CaHgI2 [R-3m], (11-20) surface, 11.0 Å film by PBEsol -> IP 5.3 eV
Y3Ag2In [P4/mmm], (101) facet, slab thickness = 10.3 Å by LDA (remark: doubtful: it includes the strain energy of another functional's geometry) -> surface energy 1.4 J m⁻²
HfCoGe [P4/nmm], neutral vacant Co site, 24-atom supercell, elemental reference states by r2SCAN -> formation energy 1.1 eV
MnPt2Al4 [R-3m], (10-11) surface, 10.8 Å film by PBEsol -> surface energy 1.9 J m⁻²
Sr2CaAs2O8 [R-3m] by r2SCAN -> volume per atom 14 Å^3/atom
MnCoGa [I4mm] by MACE-MPA-0 (machine-learned potential) -> volume per atom 13 Å^3/atom
SrO2 [Cmcm], (100) facet, slab thickness = 7.7 Å by EV93 -> IP 3.5 eV
Ga3AlN3As [Pm], Hg substituting for Ga (site 4 of 6), 1 in 12 by r2SCAN (remark: doubtful) -> energy of substitution 1.4 eV
Co3Ni2Ag3 [Cmmm] by AM05+SOC -> magnetization M 0.8 μB/atom
Zr5TaZn4 [P4/mmm] by r2SCAN+D3(BJ)-ATM -> density of states within about 0.4 eV of the Fermi energy 0.710 states/eV per atom
NiAl [P-3m1], substitutional In impurity at the Al site (next to 9 Al and 3 Ni), 1 out of 27 by r2SCAN (remark: doubtful: the cells may be in different spin or electronic states, so their differences needn't come from the stated change) -> total spin moment per cell 12.13 μB
Mg3SnSTe2Se [Cm] by PBEsol -> optical absorption threshold at 10 per micron 1.726 eV, power reflection coefficient at 589 nm 40.79 %, RI at 589 nm 3.965, optical constant k at λ = 589 nm 1.461, RI at 193 nm 1.544, optical constant k at λ = 193 nm 2.442
Sr2Zn2HgAl [P-6m2] by PET-MAD-S 1.6 (machine-learned potential) -> volume per atom 26 Å^3/atom
Pd2Te2SeS [P3m1], sheet, 3 layers by rev-vdW-DF2 -> density of states within about 0.2 eV of the Fermi energy 0.406 states/eV per atom
ordered Mg0.75Hg0.25Se [Pmn2_1], substitutional Ag impurity at the Hg site, 1 out of 4 by PBEsol (remark: doubtful: the moment doesn't fit the electron count, so bands are partly filled on this k-mesh) -> total spin moment per cell 0.794 μB, maximum site-projected spin moment 0.127 μB
KV3Sb5 [P6/mmm], neutral vacant Sb site (6-fold site), 27-atom supercell, elemental reference states by optB88-vdW (remark: doubtful: it includes the strain energy of another functional's geometry) -> formation energy 3.0 eV
CdHgZnS3 [P1], neutral vacant S site (site 2 of 4), periodic cell with 24 atoms by rev-vdW-DF2 -> average outward displacement of the defect's nearest neighbors -0.248 Å, maximum change in position of a host atom 1.640 Å
InHBr [C2/m], (001) facet, slab thickness = 8.9 Å by PBEsol -> vertical distance between the film's topmost and bottommost nuclei 7.025 Å, smallest interatomic separation 0.763 Å
K4SnPbSe2Te2 [Pm] by LDA (remark: doubtful: it includes the strain energy of another functional's geometry) -> mixing energy relative to K2PbSeTe and K2SnSeTe in the P21/m structure 0.893 meV atom⁻¹
Ti2PtSi2 [P4/mbm] by BLYP -> density of states within about 0.4 eV of the Fermi energy 0.640 states/eV per atom
ordered MoSe0.75Te1.25 [Pm], substitutional Sb impurity at the Se site (site 1 of 3), 1 out of 6 by SCAN (remark: doubtful: it includes the strain energy of another functional's geometry) -> energy of substitution 1.8 eV
YScCu [I4mm], (110) facet, slab thickness = 14.1 Å by HSE06 -> calculated bandgap energy 0.0 eV
CaGaBSnO6 [R3] by HISS -> polycrystalline shear wave velocity 3.429 km s⁻¹, Debye temperature derived from elastic moduli 499.4 K
InCr4CoSe8 [I-4m2], substitutional P impurity at the Se site (next to 3 Cr and 1 In), 1 out of 16 by HSE06 -> energy of substitution 0.5 eV
La2IrPt3Si4 [P-4m2], neutral C interstitial, periodic cell with 40 atoms by r2SCAN+SOC -> density of states within about 0.4 eV of the Fermi energy 0.416 states/eV per atom
Ca4PdN2 [Cmcm] by WC (remark: doubtful) -> calculated width of the largest electronic gap close to EF 0.577 eV, calculated energy gap between occupied and unoccupied states 0.577 eV
Pt2Cu3Al4 [P2/m], neutral B interstitial, 36-atom supercell, elemental reference states by PBEsol -> formation energy 0.6 eV
Ir2Co3Ag [P3m1], (11-20) facet, slab thickness = 6.6 Å by r2SCAN -> calculated bandgap energy 0.0 eV
SiO2 [C2/c], substitutional Ir impurity at the Si site (site 2 of 2), 1 out of 18 by HSE06 -> lattice constant a 14.11 Å, lattice parameter b 5.047 Å, c-axis lattice parameter 9.001 Å, average of the 4 shortest interatomic distances from the doping site 1.905 Å, relative change in volume per atom 2.870 %
Ti2TaGe [P4/mmm], substitutional In impurity at the Ge site, 1 out of 8 by HSE03 -> density of states within about 0.4 eV of the Fermi energy 0.662 states/eV per atom
double perovskite Sr2YSbO6 by HISS+SOC -> calculated bandgap energy 6.9 eV
Rh8Ni6SnGe [Cmmm] by MACE-MPA-0 (machine-learned potential) -> isotropic shear modulus μ (Hill approximation) 75.61 GPa, Hill Young's modulus EH 202.7 GPa, Γ-point frequency of the computational cell's topmost phonon branch 238.7 cm-1, mixing energy relative to Rh4Ni3Ge and Rh4Ni3Sn in the I4/mmm structure 9.641 meV atom⁻¹, Poisson's ratio (Hill) 0.340, longitudinal acoustic velocity (polycrystalline average) 5.418 km s⁻¹